Computed values

Formula; Functional; Remark; Standard deviation over sites beside voids of the effective correlation energy U [eV]
an interstitial O2 molecule in amorphous In-Zn oxide (In:Zn = 1:3); DD-PBE0; "a learned potential made the glass; not checked against measurements, and a related check on crystals missed"; 0.39